Calculated properties

Compound & Case & Method & Remark & Excess normal force per unit width per face along the 4.94 Å cell edge (positive in tension) [N/m] & Surface excess stress per side of the slab, at right angles to the 4.94 Å cell axis (negative if compressive) [N/m] & Unsigned excess shear stress τ per film face along the cell's 4.94 Å side [N/m] \\
\hline
free-standing (001) slab of polar orthorhombic (Pca21) HfO$_2$ with 6 cation layers & polar axis c, at -1.5% biaxial strain, bare, faces named by its polarization as cut & r2SCAN+rVV10 & not checked against measurements; the film left that phase as it relaxed, and what it became depends on the search & 1.49 & 8.37 & 5.68 \\